Simulation summary

vacant Si site on the Si–W-terminated (110) surface of the C11b phase of WSi2, unreconstructed by r²SCAN (remark: not checked against measurements; this ideal face wouldn't be stable in equilibrium; may not be converged with the cell's size) -> effective formation energy at 300 °C relative to the stoichiometric bulk crystal 1.36 eV